DFT results

Q: What does SCAN give for PbCu2SiTe4 [No. 23] (remark: doubtful: it includes the strain energy of another functional's geometry)?
A: The formation energy per atom is 0.0 eV per atom.